Calculated properties

Task: estimate the DFT (PBEsol) result for Ir₃Rh₃Pt₂Al₈ [Fmm2, No. 42].
Answer: volume 14 A^3/atom